Computed values

We ran RPBE on rescaled r2SCAN geometries on a free-standing 0.35 nm thick (111) film of cubic purple plague (AuAl$_{2}$) (Fm$\bar{3}$m) (3 atomic layers thick, terminated on each side by Al 0.87 Å above the next Au plane before relaxation, current in the [1$\bar{2}$1] direction at 300 K) (remark: not checked against measurements) and found that its Sharvin conductance per unit width with E$_{F}$ shifted by -0.2 eV is 4.44 G₀/nm, its Sharvin conductance per unit width with E$_{F}$ shifted by -0.1 eV is 4.44 G₀/nm, its Sharvin conductance per unit width with E$_{F}$ shifted by +0.1 eV is 4.20 G₀/nm and its Sharvin conductance per unit width with E$_{F}$ shifted by +0.2 eV is 3.72 G₀/nm.